Calculated properties

formula  symmetry  functional  result
rhombohedral MnCoRb2Cl6  #166  r2SCAN+U  cobalt site moment -2.65 μ_B; manganese site moment 4.46 μ_B
BaEuAg2  Pmn21  r²SCAN  barium site moment 0.03 μ_B; europium site moment 6.91 μ_B
trigonal NpGaAcO6  #149  r²SCAN  neptunium site moment 1.03 μ_B; oxygen site moment -0.04 μ_B
rhombohedral U3PaRb2O12  #166  r²SCAN  uranium site moment 0.30 μ_B
trigonal PuPaMgO6  #163  r2SCAN+U  plutonium site moment 2.77 μ_B; oxygen site moment -0.03 μ_B
BaLa8Ir5  C2/m  r²SCAN  barium site moment 0.09 μ_B
hexagonal Co6TiP4  #187  r²SCAN  titanium site moment 0.59 μ_B
CsBaMnS4  P21/m  r2SCAN+rVV10  manganese site moment 1.84 μ_B
tetragonal GaMnPt2  #139  r²SCAN  platinum site moment 0.19 μ_B; manganese site moment 3.99 μ_B; gallium site moment -0.04 μ_B
tetragonal Mg5Sc  #123  r²SCAN  scandium site moment 0.43 μ_B
tetragonal Ce2LaO4I  #123  r2SCAN+U  cerium site moment 0.92 μ_B
tetragonal AuFe2V2  #127  r²SCAN  vanadium site moment -1.52 μ_B; iron site moment 2.30 μ_B